Calculated properties

* Rh(111) (clean surface), N atom (bonded to H and 2 C, and to Rh of the surface) of intact adsorbed HNEtMe, coverage 1.01 per nm²: r2SCAN ΔSCF on r2SCAN+rVV10 geometries (remark: its lab check passed, but had no case like this) N 1s binding energy (referenced to the Fermi level, calibrated to one measured line) 399.74 eV
* α-Al2O3 in R-3c, nitrogen incorporated on the oxygen sublattice adjacent to germanium incorporated on the aluminum sublattice, charge -1, spin 1/2, about C1 symmetry, nucleus: Al with 6 O at 1.84 to 2.00 Å, 3.42 Å from the atom with the most spin: r2SCAN on HSE06 geometries (remark: this charge is never the stable one; the isotropic part lacks core polarization) isotropic hyperfine parameter a for ²⁷Al 13.8 MHz, ²⁷Al dipolar hyperfine coupling b (A_∥ = a_iso + 2b) 1.20 MHz
* HfB2 in P6/mmm, niobium diffusion via vacancies, on Hf's site, paired with a vacancy of Hf: PBEsol on r2SCAN geometries (remark: the same calculation in r2SCAN missed its lab check; may not be converged with the cell's size) activation energy for diffusion with a frozen-in vacancy concentration 6.92 eV
* gaseous MoO2(Me-amd)2, name: bis(N,N'-dimethylacetamidinato)dioxomolybdenum: binary-encounter-Bethe (BEB) theory on G0W0 levels//ωB97X-D3(BJ) (remark: not checked against measurements) 10 eV total electron ionisation (EI) cross-section 0.727 Å², 12 eV total electron ionisation (EI) cross-section 2.28 Å², 15 eV total electron ionisation (EI) cross-section 5.98 Å², 20 eV total electron ionisation (EI) cross-section 14.5 Å², 30 eV total electron ionisation (EI) cross-section 26.8 Å², 50 eV total electron ionisation (EI) cross-section 37.4 Å²
* monoclinic HfO2 in P2_1/c, vacancy on the oxygen sublattice adjacent to barium incorporated on the hafnium sublattice, on the O site with 3 Hf neighbours at a mean 2.08 Å, net spin 0 μB at charge -2 and 1 μB at charge -3: r2SCAN (remark: one charge would lose its carrier to a band) ΔQ (-2/-3) 2.07 amu^½ Å, largest atomic displacement between the -2 and -3 charge states 0.11 Å
* amorphous Ga-Zn oxide (Ga:Zn = 1:5), Ga atom (bonded to 4 O; 3.24 Å from the defect) at an O vacancy (charge +2; the missing O was bonded to 4 Zn; nearest metals Zn at 2.1 Å, Zn at 2.4 Å, Zn at 2.6 Å, Zn at 3.0 Å and Ga at 3.2 Å): HSE06 on r2SCAN geometries (remark: such values missed their lab check; a learned potential made the glass; includes a lasting rearrangement of the glass) ⁷¹Ga quadrupolar coupling constant C_Q -20.1 MHz
* an adatom of Br on free-standing monolayer 2H-MoTe2: rev-vdW-DF2 (remark: not checked against measurements) binding energy of the free neutral atom to the sheet (positive if bound) 1.24 eV
* gas-phase oxidative addition Ir(C2H4)(acac) + CH4 → IrH(C2H4)(acac)(CH3), acac: acetylacetonate: PBE0-D3(BJ)//ωB97X-D3(BJ) (remark: the same calculation in ωB97M-V missed its lab check on activation energies) singlet TS enthalpy at 298 K with respect to the isolated reactants (step 2 of 2) -81.3 kJ mol⁻¹
* pristine rutile TiO2(110), O atom (in C5H7O2; bonded to C, and to Ti of the surface; one of 2 alike) of reacted acetylacetone (enol) (split into C5H7O2 (on Ti) and H (on O)), coverage 0.87 per nm²: HSE06 ΔSCF on r2SCAN+rVV10 geometries (remark: not checked against measurements; other products may be lower) O 1s XPS chemical shift from O bound to C in gas-phase acetylacetone (Hacac) 0.27 eV
* HfZrO4 in Pc, hydrogen interstitial adjacent to aluminum incorporated on the zirconium sublattice, polar orthorhombic phase, Hf and Zr in alternate (001) planes, charge +1, spin 1/2, about C1 symmetry, nucleus: O with 1 Zr at 2.04 Å, 1 Hf at 2.11 Å and 1 O at 2.28 Å, with the most spin: HSE06 (remark: a lower, rearranged state exists) ¹⁷O HFC principal value A_ii (lowest in magnitude) 52.5 MHz, ¹⁷O HFC principal value A_ii (second largest in magnitude) 54.1 MHz, ¹⁷O HFC principal value A_ii (greatest in magnitude) -240 MHz, core correction A_1c to the ¹⁷O Fermi-contact hyperfine coupling 84.2 MHz
* aqueous [Ti(C2H3O2)(H2O)5]²⁺, pentagonal bipyramidal, doublet, ligand bound by 2 carboxyl O; ligand, in any protonation state: acetate: B3LYP-D4/C-PCM with no outer waters r(O–H) for the most positive H 0.972 Å, ZPVE 458.6 kJ mol⁻¹, Ti coordination number 7
* amorphous Si2N2O, reaction Si-O + H2S → Si-SH + H-O of one molecule with one Si-O bond, at one 1.63 Å bond picked for a low transition state, with the attacked Si bonded to 3 O and 1 N, and the leaving O to 2 Si at an angle of 122° to the bond: r2SCAN+rVV10 (remark: this method missed its lab check on reaction energies; a learned potential made the glass; the attacked bond doesn't fully break) reaction energy relative to the gas-phase molecule and the pristine glass (negative = exothermic) 0.27 eV